Calculated properties

transition structure for formation of ZrHF3 and SiH3SiH2F via gas-phase ligand exchange of ZrF4 with Si2H6, singlet reaction channel by ωB97X-D3(BJ) -> Si-F distance (forming bond) 1.82 angstrom, Si–F Mayer bond order (forming bond) 0.61
the first transition state in the aqueous cleavage of the Si-F bond of Si(OH)3-F by water (helped by F⁻), 3 further explicit waters, etchant at 1 mol/L, associative path; at this point: Si-O forms by B3LYP-D4/C-PCM -> r(Si–F_leaving) 1.657 angstrom, imaginary frequency (absolute value) 126 cm^-1, Si-O distance (forming bond) 2.203 angstrom, angle between the forming bond and the leaving-group bond 175 deg
intermediate in the aqueous cleavage of the Si-F bond of Si(OSiH3)(OH)2-F (a cluster model of fluorinated SiO2) by water (helped by HF), 3 further explicit waters, etchant at 1 mol/L, associative path; at this point: adduct by B3LYP-D4/C-PCM -> r(Si–F_leaving) 1.728 angstrom
intermediate in the aqueous cleavage of the Si-F bond of Si(OSiH3)2(OH)-F (a cluster model of fluorinated SiO2) by OH⁻, 3 further explicit waters, etchant at 1 mol/L, associative path; at this point: adduct by B3LYP-D4/C-PCM -> r(Si–F_leaving) 1.764 angstrom
TS for the gas-phase reaction of HF with Si(NH2)4 to give NH3 and SiF(NH2)3, singlet path; second reactant: a molecular model of an amino group; surface modeled: silicon nitride by ωB97X-D3(BJ) -> Si-F distance (forming bond) 2.31 angstrom, Si–F Mayer bond order (forming bond) 0.30
gaseous SiFBr2I⁺, doublet, cation of: dibromofluoroiodosilane by ωB97X-D3(BJ) -> interatomic distance d(Si-F) 1.560 angstrom, center-to-ligand d_min(Si–Br) 2.119 angstrom, longest center-to-ligand Si–Br distance 2.187 angstrom, interatomic distance d(Si-I) 2.463 angstrom, angle between two Si–Br bonds 118 deg, minimum Br-Si-F angle 112 deg
the reactant complex of the gas-phase reaction HF + Si(OH)(OSiH3)3 → H2O + SiF(OSiH3)3, singlet; second reactant: a molecular model of a lone silanol; surface modeled: silica by ωB97X-D3(BJ) -> distance between the Si and F atoms that become bonded in the reaction 3.20 angstrom, Mayer bond order of the new Si–F bond made by the reaction 0.07
the first transition state in the aqueous cleavage of the Si-F bond of SiF3-F by H3PO4, 3 further explicit waters, etchant at 1 mol/L, associative path; at this point: Si-O forms and H transfer by B3LYP-D4/C-PCM -> r(Si–F_leaving) 1.586 angstrom, imaginary frequency (absolute value) 91 cm^-1, Si-O distance (forming bond) 2.214 angstrom, angle between the forming bond and the leaving-group bond 82 deg
gaseous SiF2(NiPr2)⁻, singlet, anion of: (diisopropylamido)difluorosilicon by ωB97X-D3(BJ) -> r(Si-F) (center to ligand) 1.691 angstrom, interatomic distance d(Si-N) 1.793 angstrom, angle between two Si–F bonds 94 deg, F-Si-N bond angle 98 deg
gas-phase reaction Si(OCH3)3(CH2CH2CH3) + SiF(OSiH3)3 → SiF(OCH3)2(CH2CH2CH3) + Si(OCH3)(OSiH3)3, second reactant: a molecular model of a fluoride; surface modeled: silica by ωB97X-D3(BJ) -> Si-F distance (new bond, first product) 1.61 angstrom, Mayer bond index for the Si-F bond formed in the first product 1.10, charge on Si in the first product from Hirshfeld population analysis 0.52 e, Si-O bond length in the second product (bond formed by the reaction) 1.62 angstrom, Mayer bond index for the Si-O bond formed in the second product 1.24, Hirshfeld charge of the reaction-site Si atom in the second product 0.60 e
first intermediate in the aqueous cleavage of the Si-F bond of Si(OH)F2-F by water (helped by HF), 3 further explicit waters, etchant at 1 mol/L, associative path; at this point: adduct by B3LYP-D4/C-PCM -> r(Si–F_leaving) 1.626 angstrom
gaseous SiFClBr⁺, singlet, cation of: bromochlorofluorosilyl radical by ωB97X-D3(BJ) -> interatomic distance d(Si-F) 1.542 angstrom, interatomic distance d(Si-Cl) 1.936 angstrom, interatomic distance d(Si-Br) 2.082 angstrom, Br-Si-Cl bond angle 125 deg, Br-Si-F bond angle 118 deg, Cl-Si-F bond angle 117 deg